DFT results

| formula | case | theory | remark | molecular E_ads, negative for exothermic adsorption [eV] |
|---|---|---|---|---|
| amorphous SiO₂ film surface with an areal OH density of 4.1/nm² | MoCl5 adsorbed on a full inhibitor layer of dichlorodimethylsilane (bound by SiMe2Cl2 + H* → SiC2H6Cl* + HCl; 2.8 per nm²), less one molecule per cell,, simulation cell cross-section 1.45 nm² | r²SCAN+rVV10 | not checked against measurements; one patch of a glass that a learned potential made; the slab has a lower form | -0.67 |